{"formula": "freestanding (0001)-oriented film of wurtzite ZnO (P63mc, 6 cation layers thick)", "case": "(2×2) cell, NH2⁻(ads) on the (+) face, H⁺(ads) on the (−) face, 4 of each per 36 Å²", "xc": "LDA on r2SCAN+rVV10 geometries", "remark": "not checked against measurements; some molecules are loosely bound and turn easily; sensitive to the arrangement of H", "vacuum level offset ΔE_vac (positive polar face minus negative polar face) [eV]": -0.06}